First-principles data

HSE06 predicts that MnAu3Cu [C2/c] (remark: doubtful: it includes the strain energy of another functional's geometry) has an E_form of -0.19 eV per atom.
PBEsol predicts that GeBi2Se4 [I-4m2] has an E_form of -0.23 eV per atom.
RPA@r²SCAN gives Sc3Sn [Pm-3m] an E_form of -0.44 eV per atom.
r²SCAN-L gives Sn3S2Se2Te2 [P3m1] (P3m1 order with 0% unlike pairs) (remark: doubtful: it includes the strain energy of another functional's geometry) an E_form of -0.30 eV per atom.